With PBEsol, we obtain for the (100) surface of FeB-type HfSi (space group Pnma) (17.2 Å film) a density of states N(E) averaged over approximately E_F ± 0.2 eV of 0.427 states/eV per atom.
With PBE, we obtain for Al4C2Si(11-20) surface (space group R-3m) (8.9 Å thick layer) a density of states N(E) averaged over approximately E_F ± 0.2 eV of 0.073 states/eV per atom.
Calculations on the (10-10) surface of Cu5Zn (space group P-3m1) (8.8 Å film) with PBE (remark: doubtful) yield a density of states N(E) averaged over approximately E_F ± 0.2 eV of 0.298 states/eV per atom.
With PBE, we obtain for the (11-20) surface of CoAgAl4 (space group R-3m) (6.2 Å film) a density of states N(E) averaged over approximately E_F ± 0.2 eV of 0.609 states/eV per atom.
Calculations on B1 CdO(110) surface (6.6 Å thick layer) with BLYP yield a density of states N(E) averaged over approximately E_F ± 0.2 eV of 0.204 states/eV per atom.
With PBEsol, we obtain for LaIrGe3 (space group I4mm) a density of states N(E) averaged over approximately E_F ± 0.2 eV of 0.294 states/eV per atom.
With optB88-vdW, we obtain for NbZrS2Te2 (space group P2/m) a density of states N(E) averaged over approximately E_F ± 0.2 eV of 0.571 states/eV per atom.
With LDA, we obtain for MnSnH3 (space group Cmcm) a density of states N(E) averaged over approximately E_F ± 0.2 eV of 0.295 states/eV per atom.